First-principles data

When Nb3C2As [P6_3/mmc, #194] is calculated with r2SCAN, the ε2^inter(3 eV) is 12 and the ε2^inter(5 eV) is 9.4.